We ran ωB97M-V/SMD//B3LYP-D4 on the aqueous cleavage of the Sn-O bond of Sn(OH)3-OIn(OH)2(H2O) (a cluster model of an oxide of In, Ga, Zn or Sn, such as IGZO or ITO) by HF with H3O⁺ (microsolvated by 3 additional H2O, c(preassociated etchant) = 1 mol/L, entering ligand first adds to the metal center) (remark: this method missed its lab check; includes the metal's uptake of water; the metal may hold too few waters; forms with a further bridge, which can be much lower, were left out) and found that its Gibbs energy of the reactant complex relative to the separated reactants (25 °C) is -148.1 kJ/mol, its Gibbs energy of the first transition state relative to the separated reactants (Sn-F forms, 25 °C) is -127.9 kJ/mol, its Gibbs energy of the intermediate relative to the separated reactants (with the bond whole and a new group other than water on the metal, 25 °C) is -186.0 kJ/mol, its Gibbs energy of the second transition state relative to the separated reactants (Sn-O breaks, 25 °C) is -131.9 kJ/mol and its Gibbs energy of the product complex relative to the separated reactants (25 °C) is -141.0 kJ/mol.

We ran harmonic transition-state theory on r²SCAN+rVV10//rev-vdW-DF2 on the reaction CHCHO* → HCO* + CH* on Rh(111) (remark: the same calculation in rev-vdW-DF2 missed its lab check on barriers; the slab's lower magnetic state isn't used) and found that its log10 of the forward rate constant in s⁻¹ (200 °C) is 7.5, its log10 of the forward rate constant in s⁻¹ (300 °C) is 8.4, its log10 of the forward rate constant in s⁻¹ (400 °C) is 9.1 and its log10 of the backward rate constant in s⁻¹ (300 °C, per site at unit coverages) is 4.1.

When a C atom (in a molecule with no bond to the surface; bonded to 3 H and Hf) of intact adsorbed Hf(MeCp)2Me(OMe) on CH3-terminated amorphous SiO2 (4.1 Si-CH3 nm⁻²) (surface coverage 0.69 nm⁻²) is calculated with r²SCAN ΔSCF on r²SCAN+rVV10 geometries (remark: its lab check passed, but had no case like this; one small patch, and a learned potential made the glass), the core-level C 1s binding energy (from the vacuum level of the adsorbate-free surface, calibrated to one measured line) is 287.47 eV.

We ran a collision-limit estimate on PBE0-D3(BJ) on the gas-phase reaction ScCp2(CF3) → ScCp2 + CF3 (remark: not checked against measurements) and found that its log10 of an upper bound on the high-pressure rate constant in s⁻¹ (200 °C) is -13.5, its log10 of an upper bound on the high-pressure rate constant in s⁻¹ (300 °C) is -7.8 and its log10 of an upper bound on the high-pressure rate constant in s⁻¹ (400 °C) is -3.9.